Crystal & Space group & Case & Functional & Result \\
\hline
hexagonal YNi$_3$Si$_2$ & No. 191 & - & PET-OMat-S (machine-learned potential) & formation energy per atom -0.7 eV atom⁻¹ \\
monoclinic CoCuInSb & No. 10 & [010] axis strained uniaxially by +0.8% & DFT (PBEsol) & computed band gap 0.0 eV \\
trigonal Ti$_3$VSi$_2$N$_2$ & No. 164 & in the unit cell of Ti$_3$VAl$_2$N$_2$ & r2SCAN meta-GGA & electronic density of states near the Fermi level (within about 0.4 eV) 0.553 states/eV per atom \\
Sr5Ge3O8 & I4mm & - & mBJ & effective mass of electrons 0.50 m0 \\
triclinic Hg$_2$SnGeSb$_3$P & No. 1 & at 2 GPa & r2SCAN meta-GGA & V/N 30 Å3/atom \\
orthorhombic CaYCo & No. 63 & ferromagnetic order & DFT (PBEsol) & V/N 26 Å3/atom \\
Ni4AgPdSn8 & C2/m & -1% biaxial strain in the (001) plane & r2SCAN meta-GGA & computed band gap 0.0 eV \\
Cd3Zn2Se3Te2 & R3m & at 4 GPa & r2SCAN meta-GGA & cell parameter a 3.936 Å; lattice constant c 49.31 Å; calculated density 7.232 g cm⁻³; average nearest-neighbor distance 2.772 Å; min. Cd–1NN distance 2.778 Å; longest Cd–neighbour distance in the first coordination sphere 2.953 Å \\
ZrNbO4 & Pmmm & - & DFT (PBEsol) & V/N 12 Å3/atom \\
cubic Sn$_3$NbN & No. 221 & - & HSE06 hybrid DFT & computed band gap 0.0 eV \\
AuSbO2 & R-3m & - & r2SCAN+D3(BJ) & V/N 16 Å3/atom \\
triclinic C$_6$H$_5$FN$_2$ & No. 2 & at 4.5 GPa & PET-MAD-S 1.6+D3(BJ) (machine-learned potential) & V/N 8 Å3/atom \\